| crystal | space group | system | theory | result |
|---|---|---|---|---|
| TiCu3 | Fm-3m | on the lattice of VCu3 | r2SCAN | computed band gap 0.00 eV |
| NbTl3O4 | #44 | under 4 GPa | r2SCAN | unit-cell edge length a 6.012 Å; cell parameter along the b axis 8.141 Å; length of lattice vector c 6.215 Å; density ρ 8.407 g/cm3; average distance from each atom to its closest neighbor 2.055 Å; minimum first-shell coordination distance d_min of Tl 2.401 Å |
| Au2SiSb | #166 | with the lattice vectors of Au2GeSb | HSE06 | DOS near EF (about ±0.2 eV) 0.369 states/eV per atom; mean magnitude of the group velocity on the Fermi surface 11.79 10⁵ m/s |
| Al2Zn2Y | #139 | - | LDA | DOS near EF (about ±0.2 eV) 0.258 states/eV per atom; Voigt–Reuss–Hill shear modulus 59.30 GPa; E_Hill 147.4 GPa; C11 160.5 GPa; C12 49.29 GPa; C13 71.64 GPa |
| Ba2TlRbCl6 | #146 | - | r2SCAN | lowest zone-center optical phonon frequency (negative if imaginary) 42.13 cm⁻¹; orientationally averaged electronic relative permittivity εr,∞ 2.575; polarization-averaged long-wavelength refractive index 1.605; birefringence (ne − no) -0.020 |
| Sc2BaAs2 | #139 | - | OFR2 | formation energy from the elements -1.16 eV atom⁻¹ |
| PbW4La2SiGe2C2 | #107 | - | PBEsol | DOS near EF (about ±0.4 eV) 0.487 states/eV per atom; Voigt–Reuss–Hill shear modulus 94.49 GPa; E_Hill 238.6 GPa; C11 325.4 GPa; C12 138.2 GPa; C13 93.04 GPa |
| RuHf2Ta2 | #139 | - | BLYP | DOS near EF (about ±0.2 eV) 1.248 states/eV per atom |